Computed values

compound  space group  case  method  result
CdPbSSe  R3m  (11-20) surface plane, d_slab = 6.3 Å  DFT (r2SCAN)  electron affinity 3.63 eV
titanium monocarbide (TiC)  P63/mmc  (0001) surface plane, d_slab = 17.2 Å  DFT-PBE  density of states within about 0.2 eV of the Fermi level 0.148 states/eV per atom
Si4GeC3  P-43m  -  DFT (LDA)  theoretical band gap 0.00 eV
TiHfSi2  Pmc21  (010) surface plane, d_slab = 5.1 Å  DFT (r2SCAN)  density of states within about 0.2 eV of the Fermi level 0.976 states/eV per atom